DFT results

According to r²SCAN+rVV10, zinc gallium telluride [I-42m, no. 121] (at 600 K) has a frequency below which heat is carried (50%) of 37 cm-1 and a frequency below which heat is carried (90%) of 71 cm-1.
According to r²SCAN+U, Ni2Sc2O7 [Fd-3m, no. 227] (at 300 K) has a frequency below which heat is carried (50%) of 87 cm-1 and a frequency below which heat is carried (90%) of 245 cm-1.
At the r²SCAN+U level, Zn2FeAl3O8 [R-3m, no. 166] (at 300 K) shows a frequency below which heat is carried (50%) of 90 cm-1 and a frequency below which heat is carried (90%) of 256 cm-1.
According to DFT-r2SCAN, Mg2CoCr3S8 [R-3m, no. 166] (at 600 K) has a frequency below which heat is carried (50%) of 65 cm-1 and a frequency below which heat is carried (90%) of 170 cm-1.
At the r²SCAN+rVV10 level, CsHoZnSe3 [Cmcm, no. 63] (at 600 K) shows a frequency below which heat is carried (50%) of 39 cm-1 and a frequency below which heat is carried (90%) of 105 cm-1.
According to DFT-r2SCAN, ZnSnTeO6 [P321, no. 150] (at 600 K) has a frequency below which heat is carried (50%) of 57 cm-1 and a frequency below which heat is carried (90%) of 159 cm-1.
At the r²SCAN+U level, MgMn5O8 [I-4m2, no. 119] (at 600 K) shows a frequency below which heat is carried (50%) of 77 cm-1 and a frequency below which heat is carried (90%) of 299 cm-1.
At the r²SCAN+rVV10 level, BaAgBiS3 [P21/m, no. 11] (at 300 K) shows a frequency below which heat is carried (50%) of 27 cm-1 and a frequency below which heat is carried (90%) of 95 cm-1.